DFT results

* TaYN2 [P6_3/mmc]: DFT (r2SCAN) mean Bader charge (Y) 1.85 e, mean Bader charge (Ta) 1.83 e, mean Bader charge (N) -1.84 e
* Sn2MgSc [P4/mmm]: DFT (r2SCAN) interband ε2 (0.5 eV) 72, interband ε2 (0.75 eV) 53, interband ε2 (1 eV) 33, interband ε2 (1.25 eV) 29, interband ε2 (1.5 eV) 22, interband ε2 (2 eV) 17
* PbTlRbF6 [P312]: DFT (r2SCAN) mean Bader charge (Rb) 0.93 e, mean Bader charge (Tl) 1.92 e, mean Bader charge (Pb) 1.62 e, mean Bader charge (F) -0.74 e
* Tc2MgO8 [P-3m1]: r²SCAN + spin-orbit coupling valence spin splitting 0.00 meV, valence spin splitting coefficient α 0.00 eV Å, conduction spin splitting 0.00 meV, conduction spin splitting coefficient α 0.00 eV Å
* C7H13CoN6 [P2_1/m]: r²SCAN+rVV10 elastic constant (C11) 41.4 GPa, elastic constant (C12) 11.6 GPa, elastic constant (C13) 17.1 GPa, elastic constant (C22) 22.9 GPa, elastic constant (C23) 4.3 GPa, elastic constant (C33) 30.7 GPa
* AlAg3Se3 [P2_1/c]: r²SCAN+rVV10 mean Bader basin volume (Ag) 20.4 Å³, mean Bader basin volume (Al) 6.3 Å³, mean Bader basin volume (Se) 31.2 Å³
* Zn5CuZr6 [Immm]: DFT (r2SCAN) unscreened plasma energy of free electrons 2.84 eV, least unscreened plasma energy over polarisations 2.59 eV, lowest plasmon 15.12 eV, sunlight absorbed by an opaque piece 46 %, daylight through a 10 nm film 20 %, width of hyperbolic range 0.00 eV
* Al2Ga4Sr3 [P-6m2]: DFT (r2SCAN) absorption of a small sphere in water (400 to 700 nm) 16 μm²/μm³, absorption of a small sphere in water (700 to 1350 nm) 5.4 μm²/μm³
* LaCo4Ge6 [I-42m]: DFT (r2SCAN) elastic constant (C11) 256 GPa, elastic constant (C12) 61.7 GPa, elastic constant (C13) 77.9 GPa, elastic constant (C33) 286 GPa, elastic constant (C44) 78.8 GPa, elastic constant (C66) 23.4 GPa
* Cr2CuCaBa2F14 [C2/c]: r²SCAN+U elastic constant (C46) 0.1 GPa
* Ni3MgCaB [P6/mmm]: DFT (r2SCAN) colour CIELAB (L*) 79, colour CIELAB (a*) -1, colour CIELAB (b*) 7, colour CIELAB (C*) 7
* Ga2V3HfN2 [P3m1]: DFT (r2SCAN) plasma frequency 2.69 eV, rms Fermi velocity 2.51 ×10⁵ m/s, resistivity times mean free path 18.7 ×10⁻¹⁶ Ω m², lowest plasma frequency 1.30 eV, highest plasma frequency 3.16 eV, resistivity times mean free path along best axis 14.0 ×10⁻¹⁶ Ω m²
* C14H13PS [P21]: r²SCAN+rVV10 electron mass (at 7° from a) 2.6 m_e, electron mass (along b) 4.1 m_e, electron mass (at 7° from the normal to the ab plane) 4.7 m_e
* Zr4Nb2C3Bi3 [C2/c]: DFT (r2SCAN) volume 18.1 Å³ per atom
* Hf4BC2 [Cmcm]: DFT (r2SCAN) field gradient Vzz (B) 0.53 ×10²¹ V/m², field gradient's asymmetry (B) 0.20, quadrupole coupling size (B) 0.519 MHz, highest NQR line (B) 0.261 MHz, field gradient Vzz (C) 0.15 ×10²¹ V/m², field gradient's asymmetry (C) 0.95
* Cu2Cr2O7 (copper(I) dichromate) [C2/c]: r²SCAN+U quadrupole coupling size (Cr) 20.3 MHz, highest NQR line (Cr) 10.3 MHz
* Y4PTeS2 [P2/m]: DFT (r2SCAN) states at the Fermi level per eV per atom of its element (Y 4d) 0.60, states at the Fermi level per eV per atom of its element (P 3p) 0.067, states at the Fermi level per eV per atom of its element (Te 5s) 0.003, states at the Fermi level per eV per atom of its element (Te 5p) 0.095, states at the Fermi level per eV per atom of its element (S 3p) 0.057
* Ru2BiLaO7 [Imma]: DFT (r2SCAN) bulk modulus 190 GPa
* Ni4Fe3 [I4/mmm]: DFT (r2SCAN) magnetisation 1.69 T, spin polarisation at Fermi level -62 %
* Pt2CuGe [Cmcm]: DFT (r2SCAN) states at the Fermi level per eV per atom of its element (Pt 5d) 0.22, states at the Fermi level per eV per atom of its element (Cu 3d) 0.14, states at the Fermi level per eV per atom of its element (Ge 4s) 0.075, states at the Fermi level per eV per atom of its element (Ge 4p) 0.28
* MnFe2SnC [C2/m]: DFT (r2SCAN) volume 12.6 Å³ per atom
* AgHgC2O6 [C2/c]: hybrid DFT (HSE06) sizes of the largest moments within atomic spheres (Ag) 0.47 μB
* Ag2BaS2 [Pnma]: DFT (r2SCAN) energy above hull 24 meV/atom, cohesive energy 3.79 eV/atom, density 5.90 g/cm³
* Sr2GaNbO6 [I4/m]: r²SCAN + spin-orbit coupling valence spin splitting 0.00 meV, valence spin splitting coefficient α 0.00 eV Å, conduction split off energy 0.10 eV, conduction spin splitting 0.00 meV, conduction spin splitting coefficient α 0.00 eV Å